Calculated properties

scandium sulfide (Sc4S) (R-3m) by r2SCAN meta-GGA (remark: the magnetic order is undecided) → net magnetic moment μ 0.00 μ_B/atom